Simulation summary

Task: estimate the r2SCAN + Boltzmann transport result for the Ni-Sn compound Ni₃Sn₄ (space group C2/m) (remark: this method missed its lab check).
Answer: ρxx at 295 K (phonon-limited, along a) 20.3 uOhm cm, electron–phonon-limited resistivity ρyy(295 K) along b 9.26 uOhm cm, ρzz at 295 K (phonon-limited) 17.0 uOhm cm, xz element of the intrinsic (phonon) resistivity tensor at 295 K 6.32 uOhm cm and directionally averaged electron-phonon resistivity at 295 K 13.0 uOhm cm